1. CrRuP (space group Pnma): DFT (r2SCAN) ΔE to next VB (same spin) 0.29 eV
2. YbMgPd (space group Pnma): DFT (r2SCAN) elastic stiffness constant C$_{11}$ 94.2 GPa, elastic stiffness constant C$_{12}$ 54.2 GPa, elastic stiffness constant C$_{13}$ 39.4 GPa, elastic stiffness constant C$_{22}$ 86.9 GPa, elastic stiffness constant C$_{23}$ 54.0 GPa, elastic stiffness constant C$_{33}$ 98.9 GPa
3. Mn$_{4}$InGeC$_{2}$ (space group P$\bar{6}$m2): DFT (r2SCAN) shear modulus of elasticity 91.0 GPa, E-modulus 224 GPa, Poisson's ratio 0.23, theoretical density 7.38 g/cm^3, bulk modulus 138 GPa, universal elastic anisotropy index 0.03
4. Cu$_{4}$Zn$_{3}$ (space group Immm): DFT (r2SCAN) mean atomic volume 12 Å^3/atom
5. CsAgYBr$_{5}$ (space group C2/c): r2SCAN+rVV10 shifted to the HSE06 gap static refractive index n(0) 1.82, electronic contribution to the dielectric constant 3.31, n at 589 nm 1.86, long-wavelength birefringence 0.032, birefringence (λ = 589 nm) 0.037, Abbe number 26
6. La$_{2}$Ag$_{3}$AuZn$_{4}$ (space group P$\bar{4}$m2): DFT (r2SCAN) formation energy per atom -0.3 eV per atom
7. Li3HSe (space group Pm-3m): DFT (r2SCAN) mean atomic volume 12 Å^3/atom
8. Tl$_{2}$CoF$_{6}$ (space group C2/m): r2SCAN+U net spin moment 0.0 μB per atom